Computed values

With PBE0-D3(BJ)/SMD//B3LYP-D4, we obtain for the aqueous cleavage of the In-Sb bond of In(OH)2(H2O)-SbH2 (a cluster model of InSb) by HBr (3 further explicit waters, etchant at 1 mol/L, its parts already together, direct path with no adduct) (remark: this method missed its lab check; includes the metal's uptake of water; the metal may hold too few waters) a Gibbs energy of the reactant complex relative to the separated reactants (25 °C) of -56.5 kJ/mol, a Gibbs energy of the first transition state relative to the separated reactants (H transfer, 25 °C) of 56.2 kJ/mol, a Gibbs energy of the intermediate relative to the separated reactants (with the bond whole and no new group other than water on the metal, 25 °C) of 42.4 kJ/mol, a Gibbs energy of the second transition state relative to the separated reactants (In-Br forms and In-Sb breaks, 25 °C) of 63.2 kJ/mol and a Gibbs energy of the product complex relative to the separated reactants (25 °C) of 6.9 kJ/mol.

Calculations on the gas-phase reaction TaEtCl4 → TaEtCl3 + Cl with a collision-limit estimate on ωB97M(2)//PBE0-D3(BJ) (remark: not checked against measurements) yield a log10 of an upper bound on the high-pressure rate constant in s⁻¹ (200 °C) of -24.1, a log10 of an upper bound on the high-pressure rate constant in s⁻¹ (300 °C) of -16.8 and a log10 of an upper bound on the high-pressure rate constant in s⁻¹ (400 °C) of -11.8.